Simulation summary

crystal; case; functional; remark; result
combined attack of HF and H3O⁺ on a MoO2(OH)-OMoO2OH cluster representing MoO3 with Mo–O bond rupture in aqueous medium; extra explicit H2O: 3, etchant: 1 mol/L, preassociated, pathway: metal binds incoming ligand first; PBE0-D3(BJ)/SMD//B3LYP-D4; "this method missed its lab check; rough, as its top isn't a saddle; the metal has fewer neighbors than in many solids, so may react far more easily than its film; the metal may hold too few waters; ωB97M-V's barriers on metals are below measured ones; forms with a further bridge, which can be much lower, were left out"; "ΔG‡ at 25 °C (maximum rise in G from the reactants or any prior minimum) 43.4 kJ mol⁻¹; decadic logarithm of the Eyring–Polanyi rate per bond in s⁻¹ at 25 °C with the pre-formed etchant complex at 1 mol dm⁻³ 5.2"
free-standing (100) slab of polar orthorhombic (Pca21) Hf0.5Zr0.5O2 with 6 cation layers; P ∥ c, alternating Hf/Zr planes, 1×2 supercell, unpassivated, 1 Mg_Hf + 1 V_O per 51 Å² cell, dopants in the topmost cation layer of the face with the lower pre-doping vacuum level; PBEsol on r2SCAN+rVV10 geometries; "the same calculation in r2SCAN+rVV10 missed its lab check; the doped film is only metastable with the dopants in the middle; includes a rearrangement of a face with the dopants in the middle"; E_seg (vs. film center, < 0 favorable) -1.218 eV per Mg